{"formula": "Pt5NiGeSi2", "sg": "Amm2", "case": "(010) surface, 17.3 Å film", "xc": "r2SCAN", "nearest-neighbor distance averaged over all atoms [Å]": 2.387, "film thickness measured between the outermost atomic centers [Å]": 15.52, "separation of the closest pair of atoms [Å]": 2.273}
{"formula": "CuO2Sr", "case": "(100) film, about 9 Å thick, with Ni for the outermost Cu", "xc": "r2SCAN", "remark": "doubtful: the cells may be in different spin or electronic states, so their differences needn't come from the stated change", "WF [eV]": 2.87}
{"formula": "AlRh2Sc3(110)", "sg": "P4/mmm", "case": "9.1 Å film", "xc": "PBEsol", "remark": "doubtful", "average DOS within approximately ±0.2 eV of the Fermi level [states/eV per atom]": 0.706}
{"formula": "HgMg2Se4Zn(100)", "sg": "I-42m", "case": "14.8 Å film", "xc": "PET-OMat-S+D3(BJ) (machine-learned potential)", "surface energy σ [J/m²]": 0.88}
{"formula": "Rb2TiF5", "sg": "Immm", "case": "(010) surface, 6.3 Å film", "xc": "HSEsol", "remark": "doubtful: this k-mesh is coarse for a metal", "electron affinity χ [eV]": 2.06}
{"formula": "Co5NiS8", "sg": "I-4m2", "case": "neutral Co vacancy (6-fold site), 28-atom cell, from the pure elements", "xc": "SevenNet-0 (machine-learned potential)", "E_form [eV]": 2.21}
{"formula": "Nb2TiGe2", "sg": "P4/mbm", "xc": "SevenNet-0 (machine-learned potential)", "V/N [Å3/atom]": 17.1}
{"formula": "B2F2O3Pb", "sg": "P31m", "case": "sheet, 1 layer", "xc": "rev-vdW-DF2", "cleavage energy E_cl [J/m²]": 1.60}